Computed values

[r2SCAN+rVV10] tetragonal P42/nmc Hf₀.₅Zr₀.₅O₂ with Mg substituting 3.12% of the cation sites and charge-compensating vacancies on 1.56% of the O sites, +1% biaxial strain relative to the polar phase's (001) plane, lowest-energy orientation for this phase, one Zr₁₆Hf₁₅MgO₆₃ SQS cell (remark: the tetragonal cell is distorted, and is tetragonal only on average): mean BEC of Mg = 2.26 e, mean BEC of Hf = 5.21 e, mean BEC of Zr = 5.33 e, mean BEC of O = -2.63 e
[r2SCAN+rVV10] tetragonal P42/nmc HfO₂ with Mg substituting 3.12% of the cation sites and charge-compensating vacancies on 1.56% of the O sites, -1% biaxial strain relative to the polar phase's (111) plane, lowest-energy orientation for this phase, one Hf₃₁MgO₆₃ SQS cell (remark: the tetragonal cell is distorted, and is tetragonal only on average): mean BEC of Mg = 2.26 e, mean BEC of Hf = 5.20 e, mean BEC of O = -2.60 e